Simulation summary

Crystal  Symmetry  System  Theory  Remark  Lowest zone-centre optic mode frequency (negative when imaginary) [1/cm]
Fe2NbSr3Se9  P-3m1  -  PBEsol  -  -79.55
BiAg2AsSe4  Imma  -  SevenNet-l3i5 (machine-learned potential)  -  -108.0
Al3Cu4PtAg2  P3m1  -  MACE-MPA-0 (machine-learned potential)  -  33.99
PbAl2BaO6  R-3  -  SevenNet-0 (machine-learned potential)  -  73.08
SnCo2Fe2  R-3m  -  PET-OMat-S (machine-learned potential)  -  161.2
AlPb2Mn5  I4/mmm  -  PBEsol  -  -80.96
Pd2Co7Y3  R-3m  -  SevenNet-0 (machine-learned potential)  -  67.30
AmO2  Fm-3m  +2.25% biaxial strain in the (001) plane, other dimensions held  r²SCAN  -  310.3
V2Pd3Pt3  Fmmm  -  PBEsol  -  52.28
CuTiSc  Cmmm  -  PBEsol  -  72.71
Nb2ZrTaW4Si4  Amm2  -  PET-MAD-S 1.6 (machine-learned potential)  -  84.13
Na2Mo2O7  P-1  -  PBE0-1/3  -  39.59
AlB2-type CrB2  P6/mmm  +3% biaxial strain in the (0001) plane  BEEF-vdW  doubtful  407.0
Y6CP2S3  C2/m  -  MACE-MPA-0 (machine-learned potential)  -  89.34
TaTi4C5  I4/m  -  HSE06  -  215.5
BiCoTi3  P21/m  -  PBEsol  -  56.37